r²SCAN+rVV10 run on Ta2VSe6 (space group C2/m), no spin finished: formation energy = -0.88 eV/atom
r2SCAN run on monoclinic AlCuSeS (space group #9), neutral vacant copper site (VCu), in the copper-rich limit finished: formation energy = 0.44 eV
r2SCAN run on triclinic FeMn8Sr8Na7H48 (space group #1) finished: density = 2.91 g/cm³, energy above competing phases = 31 meV/atom, cohesive energy = 2.61 eV/atom
r²SCAN+rVV10 run on orthorhombic Ba3OTe2 (space group #62) finished: bulk modulus = 32 GPa
r2SCAN run on orthorhombic Cu3Th (space group #59) finished: density = 9.89 g/cm³, energy above competing phases = 114 meV/atom, cohesive energy = 4.46 eV/atom, states at Fermi level = 0.42 per eV per atom
r2SCAN run on tetragonal HgAg2GeS4 (space group #121) finished: density = 5.53 g/cm³, energy above competing phases = 11 meV/atom, cohesive energy = 3.03 eV/atom [measured: HgAg2GeS4 (orthorhombic): density = 5.629 g/cm³ (calculated from X-ray cell)]
the study of doping limits (r²SCAN, against HSE06's band edges) run on Ag2CdSiTeSe3 (space group P1) finished: p-type doping limit above the valence-band top = 0.38 eV, n-type doping limit below the conduction-band bottom = 0.49 eV, higher doping limit = 0.49 eV
r²SCAN+U run on FePdF6 (space group R-3) finished: bulk modulus = 35 GPa
r²SCAN+rVV10 run on orthorhombic Th3GeTe2 (space group #70) finished: density = 9.34 g/cm³, energy above competing phases = 21 meV/atom, cohesive energy = 5.88 eV/atom, states at Fermi level = 0.62 per eV per atom
r2SCAN run on tetragonal Al3Co4Fe(110) surface (space group #123) finished: adsorption energy of Cl by r2SCAN = -1.555 eV
r²SCAN+U run on monoclinic NiCu3Cs2F10 (space group #12) finished: largest atomic moment = 1.73 μB, magnetisation = 0.05 T, lead of parallel spins over the best other order = -20 meV per magnetic atom
r2SCAN run on EuGaGe (space group P63/mmc) finished: shear modulus = 44 GPa, Young's modulus = 104 GPa
r²SCAN+rVV10 run on Cs2PbTe3 (space group C2/m), (110) surface finished: surface energy = 0.19 J/m2
r²SCAN+rVV10, against HSE06's band edges run on cubic ZnCd7Te8 (space group #216), tin at the tellurium position (SnTe) finished: defect's donor level, below the conduction-band bottom = 1.17 eV
RPBE run on hexagonal ZnCaSi(0001) surface (space group #187) finished: adsorption energy of H by RPBE = -0.38 eV
HSE06 run on triclinic CdGe2O5 (space group #2) finished: calculated least direct gap = 3.77 eV, calculated band gap with spin-orbit coupling = 3.61 eV